Computed values

compound; space group; system; theory; remark; result
(110) Sc6S5 surface; No. 12; 5.2 Å film; DFT-LDA; -; near-Fermi-level density of states (DOS, window half-width ≈ 0.2 eV) 0.928 states/eV per atom
YRh2B2C; -; film, in (100) orientation,, about 8 Å thick, with Ir for the outermost Rh; DFT (r2SCAN); -; near-Fermi-level density of states (DOS, window half-width ≈ 0.2 eV) 0.322 states/eV per atom
(100) NbW2Mo8 surface; No. 12; 16.8 Å film; BLYP; -; near-Fermi-level density of states (DOS, window half-width ≈ 0.2 eV) 0.731 states/eV per atom
(10-10) Mg3Y3CuGe2 surface; No. 189; 12.4 Å film; DFT (PBEsol); -; near-Fermi-level density of states (DOS, window half-width ≈ 0.2 eV) 0.509 states/eV per atom
(101) NbSn2 surface; No. 140; 8.6 Å film; DFT (PBEsol); -; near-Fermi-level density of states (DOS, window half-width ≈ 0.2 eV) 0.652 states/eV per atom
(0001) Ta3Mo4 surface; No. 166; 13.0 Å film; DFT (PBEsol); -; near-Fermi-level density of states (DOS, window half-width ≈ 0.2 eV) 0.755 states/eV per atom
HfMoAs; P-62m; (10-10) surface, 6.1 Å film; hybrid DFT (HSE06); -; near-Fermi-level density of states (DOS, window half-width ≈ 0.2 eV) 0.492 states/eV per atom
MnIr2Al4; No. 166; -; hybrid DFT (HSE06); -; "near-Fermi-level density of states (DOS, window half-width ≈ 0.2 eV) 0.223 states/eV per atom; DOS spin polarization near E_F -32.70 %; maximum atom-resolved spin moment 3.946 Bohr magnetons"
YNiCuSi2; I-4m2; (100) surface, 11.8 Å film; r2SCAN+rVV10; -; near-Fermi-level density of states (DOS, window half-width ≈ 0.2 eV) 0.496 states/eV per atom
(100) In4GeS3 surface; No. 59; 13.9 Å film; DFT (PBEsol); -; near-Fermi-level density of states (DOS, window half-width ≈ 0.2 eV) 0.239 states/eV per atom
RhAu4; No. 87; -; DFT (PBEsol); -; "near-Fermi-level density of states (DOS, window half-width ≈ 0.2 eV) 0.686 states/eV per atom; modulus of rigidity (Hill average) 43.07 GPa; Young's modulus (Voigt–Reuss–Hill average) 120.2 GPa; elastic tensor component C11 242.0 GPa; elastic tensor component C12 163.3 GPa; elastic tensor component C13 173.7 GPa"
BaAgGaGe2; I-4m2; (100) surface, 9.2 Å film; DFT-LDA; -; near-Fermi-level density of states (DOS, window half-width ≈ 0.2 eV) 0.398 states/eV per atom
(100) BaAg2Ge2 surface; No. 139; 6.8 Å film; optPBE-vdW; -; near-Fermi-level density of states (DOS, window half-width ≈ 0.2 eV) 0.455 states/eV per atom
(0001) Sc4Rh2Ga surface; No. 166; 14.5 Å film; hybrid DFT (HSE06); -; near-Fermi-level density of states (DOS, window half-width ≈ 0.2 eV) 0.396 states/eV per atom
(110) CsCl-type CaPd surface; No. 221; 14.7 Å film; DFT (r2SCAN); -; near-Fermi-level density of states (DOS, window half-width ≈ 0.2 eV) 0.358 states/eV per atom
Mg4IrCu2; -; film, in (0001) orientation,, about 14 Å thick (on the ordered crystal's own axes); vdW-DF-cx; -; near-Fermi-level density of states (DOS, window half-width ≈ 0.2 eV) 0.560 states/eV per atom
Au3Ag4; No. 71; -; HSE12s; -; near-Fermi-level density of states (DOS, window half-width ≈ 0.2 eV) 0.203 states/eV per atom
(110) MgY5Sc4 surface; No. 123; 7.3 Å film; hybrid DFT (HSE06); -; near-Fermi-level density of states (DOS, window half-width ≈ 0.2 eV) 1.475 states/eV per atom
NbAu4; I4/mmm; (001) surface, 10.2 Å film; DFT (PBEsol); -; near-Fermi-level density of states (DOS, window half-width ≈ 0.2 eV) 0.463 states/eV per atom
(0001) Fe7Co2 surface; No. 164; 7.3 Å film; DFT (PBEsol); -; "near-Fermi-level density of states (DOS, window half-width ≈ 0.2 eV) 1.097 states/eV per atom; DOS spin polarization near E_F -37.21 %; maximum atom-resolved spin moment 2.814 Bohr magnetons"
Mg3RhCu2In3; No. 189; -; SOGGA; doubtful; near-Fermi-level density of states (DOS, window half-width ≈ 0.2 eV) 0.360 states/eV per atom
(100) LaIrZn surface; No. 62; 10.6 Å film; optB88-vdW; -; near-Fermi-level density of states (DOS, window half-width ≈ 0.2 eV) 0.580 states/eV per atom
MnCoO4; No. 12; nanosheet, 1 layer; rVV10; -; "near-Fermi-level density of states (DOS, window half-width ≈ 0.2 eV) 0.725 states/eV per atom; DOS spin polarization near E_F -34.62 %; maximum atom-resolved spin moment 2.507 Bohr magnetons"
FeCoTe4; No. 10; -; rVV10; -; "near-Fermi-level density of states (DOS, window half-width ≈ 0.2 eV) 0.813 states/eV per atom; DOS spin polarization near E_F -38.47 %; modulus of rigidity (Hill average) 21.11 GPa; Young's modulus (Voigt–Reuss–Hill average) 54.74 GPa; maximum atom-resolved spin moment 1.507 Bohr magnetons; ν (Hill average) 0.297"